Simulation summary

amorphous SiO₂ with 4.1×10¹⁴ OH/cm², MoCl5 adsorbed, supercell area of 1.45 nm²; optB88-vdW//r2SCAN+rVV10 (remark: not checked against measurements; one patch of a glass that a learned potential made; the slab has a lower form); non-dissociative adsorption energy (negative if bound) -1.18 eV
amorphous InGaZnO4 (cooled at 270 K/ps), O atom (bonded to 2 In and 1 Ga; 3.56 Å from the defect) at interstitial H (charge +1; as a hydroxyl; nearest metals Ga at 2.4 Å, Zn at 2.6 Å, Ga at 2.6 Å, In at 2.7 Å and In at 2.7 Å); r2SCAN meta-GGA (remark: not checked against measurements; a learned potential made the glass; without the cell's charged background, about 0.2 eV higher per unit of positive charge; with the core hole its sign may differ); initial-state contribution to the O 1s binding energy shift from the average over O atoms in the defect-free film -0.07 eV; O 1s binding energy shift in the initial-state approximation, relative to the same atom without the defect 0.11 eV